Calculated properties

We ran HSE on vacant Ga site near the interface of pseudomorphic Al0.5Ga0.5N on GaN(0001) (1.6 Å into the GaN from interface 2, the N face, (000-1), of GaN against Al0.5Ga0.5N, at a site bonded to 4 N) (remark: one site in one model; the defect moves or rebonds away from this site; not converged with the cell's size; this method missed its lab check) and found that its ET,vert(+4→+3) − EV(GaN) is 0.74 eV, its structural relaxation energy after vertical charging, q = +4 to q = +3 is 0.70 eV, its ET,vert(+3→+4) − EV(GaN) is -0.67 eV, its structural relaxation energy after vertical charging, q = +3 to q = +4 is 0.70 eV and its ΔQ (+4/+3) is 1.8 amu^½ Å.
When an Al vacancy near the interface of pseudomorphic Al0.25Ga0.75N on GaN(0001) (3.5 Å into the Al0.25Ga0.75N from interface 2, the N face, (000-1), of GaN against Al0.25Ga0.75N, at a site bonded to 4 N) is calculated with HSE (remark: one site in one model; a metastable level; the defect moves or rebonds away from this site; a broken-symmetry spin state; this method missed its lab check; includes rebonding), the ET,vert(+2→+1) − EV(GaN) is 1.97 eV, the structural relaxation energy after vertical charging, q = +2 to q = +1 is 1.01 eV and the ΔQ (+2/+1) is 12.0 amu^½ Å.
We ran HSE on interstitial H near the interface of Al2SiO5 on GaN(0001) (5.1 Å into the GaN from interface 2, the N face, (000-1), of GaN against Al2SiO5, bonded to 1 N at charge +1, bonded to 3 Ga at charge -1) (remark: one site in one model; a metastable level; this method missed its lab check) and found that its ET,vert(0→-1) − EV(GaN) is 3.09 eV, its structural relaxation energy after vertical charging, q = 0 to q = -1 is 1.11 eV, its ET,vert(-1→0) − EV(GaN) is 1.07 eV, its structural relaxation energy after vertical charging, q = -1 to q = 0 is 0.91 eV and its ΔQ (0/-1) is 2.3 amu^½ Å.
When an N vacancy in the near-interface region of SiO2 on polar-face GaN (5.9 Å into the GaN from interface 2, the N face, (000-1), of GaN against SiO2, at a site bonded to 4 Ga) is calculated with HSE (remark: one site in one model; this method missed its lab check), the ET,vert(+1→0) − EV(GaN) is 3.64 eV, the structural relaxation energy after vertical charging, q = +1 to q = 0 is 0.68 eV, the ET,vert(0→+1) − EV(GaN) is 2.17 eV, the structural relaxation energy after vertical charging, q = 0 to q = +1 is 0.79 eV and the ΔQ (+1/0) is 3.4 amu^½ Å.